Calculated properties

one F atom replacing one O atom in a-InGaZnO4 at a reduced density of 4.75 g/cm³, mean over sites by HISS (remark: a learned potential made the glass; not checked against measurements; some of its traps are shallow in r2SCAN, and may ionise in a larger cell) => transition level ε(−/+) measured down from the CBM -0.10 eV
amorphous indium tin zinc oxide (In:Sn:Zn = 3:1:2 in atomic ratio) with interstitial hydrogen, 145-atom sample no. 5 by HSE (remark: a learned potential made the glass; not checked against measurements; the RPA puts such levels lower in energy) => level depth EC − ε(+1/-1) with each charge at its own most stable site (charge -1 limited to the hydride form) -1.35 eV, depth of the thermodynamic transition level ε(+1/-1) below the CBM, using the most stable site for each charge -0.91 eV
O-vacancy defect in a-In-Ga-Zn-O of metal composition In:Ga:Zn = 3:1:1 (atomic), mean over sites by HSE (remark: a learned potential made the glass; not checked against measurements; the RPA puts such levels lower in energy; some of its traps are shallow in r2SCAN, and may ionise in a larger cell; leaves out sites that trap nothing; at some sites another trap is over 1 eV lower) => thermodynamic +2/0 transition level measured down from the CBM, both charges on a single site -0.21 eV
amorphous indium tin oxide (In:Sn = 1:1 in atomic ratio) with interstitial hydrogen, mean over sites by DD-PBE0 (remark: a learned potential made the glass; not checked against measurements; some of its traps are shallow in r2SCAN, and may ionise in a larger cell) => transition level ε(−/+) measured down from the CBM -0.64 eV, energy separation EC − ET for the +1/-1 transition, each charge state having made any downhill hop -0.66 eV
O-vacancy defect in a-In-Ga-Zn-O of metal composition In:Ga:Zn = 3:2:1 (atomic), 174-atom sample no. 6 by HISS (remark: a learned potential made the glass; not checked against measurements) => depth of the thermodynamic transition level ε(+2/0) below the CBM, using the most stable site for each charge -0.30 eV
amorphous indium zinc oxide (In:Zn = 5:1 in atomic ratio) with interstitial oxygen, at a site where it rests at charge 0 as a peroxide ion, with O bonded to In at 2.13 Å, In at 2.21 Å, and O bonded to In at 2.14 Å, In at 2.33 Å, In at 2.63 Å by HSE (remark: a learned potential made the glass; not checked against measurements, and a related check on crystals missed; a single hole may be bound too weakly; one site in one model; includes a lasting rearrangement of the glass) => transition level ε(−/0) measured down from the CBM -0.10 eV
O-site vacancy in 5:1 In:Mg amorphous oxide (cation atomic ratio), mean over sites by HSE06 (relaxed in HSE06) (remark: a learned potential made the glass; not checked against measurements; the RPA puts such levels lower in energy; leaves out sites that trap nothing, so probably too deep for the whole film; some of its traps are shallow in r2SCAN, and may ionise in a larger cell) => transition level ε(0/2+) measured down from the CBM -0.53 eV, energy separation EC − ET for the +2/0 transition, each charge state having made any downhill hop -0.71 eV, thermodynamic +2/0 transition level measured down from the CBM, both charges on a single site -0.26 eV
amorphous In2O3 containing an O_i defect, at a site where it rests at charge 0 as a peroxide ion, with O bonded to In at 2.16 Å, In at 2.22 Å, and O bonded to In at 2.11 Å, In at 2.33 Å, In at 2.53 Å by HSE (remark: a learned potential made the glass; not checked against measurements, and a related check on crystals missed; a single hole may be bound too weakly; one site in one model) => transition level ε(−/0) measured down from the CBM 0.37 eV, transition level ε(2−/−) measured down from the CBM 0.99 eV, transition level ε(−/0) measured from the VBM 1.67 eV, transition level ε(2−/−) measured from the VBM 1.04 eV
GeSi3 (P-4m2, No. 115), As at an interstitial site (As_{i}), an ordered alloy by DD-RSH-CAM (remark: a lower state may be missing; a charge may not be stable; this method missed its lab check) => transition level ε(−/0) measured down from the CBM 0.30 eV
interstitial O in amorphous In-Ga-Zn oxide (In:Ga:Zn = 2:1:2), at a site where it rests at charge 0 as a peroxide ion, with O bonded to Zn at 1.99 Å, Zn at 2.05 Å, and O bonded to Ga at 2.10 Å, In at 2.24 Å, Zn at 2.25 Å by HSE06 (relaxed in HSE06) (remark: a learned potential made the glass; not checked against measurements, and a related check on crystals missed; one site in one model) => transition level ε(2−/−) measured down from the CBM 1.32 eV, transition level ε(2−/0) measured from the VBM 1.39 eV, transition level ε(2−/−) measured from the VBM 0.95 eV